{"formula": "trigonal Bi2SbTe3", "sg": "P-3m1", "case": "under biaxial strain of -2.4% in the (0001) plane, other dimensions fixed", "xc": "PBEsol", "average DOS within approximately ±0.2 eV of the Fermi level [states/eV per atom]": 0.538, "strain energy Es [meV/atom]": 17.25, "avg. in-plane stress (+ = tension) [GPa]": -3.863}
{"formula": "Pb5SnO6", "case": "sheet", "xc": "r2SCAN", "electron effective mass [mₑ]": 0.48}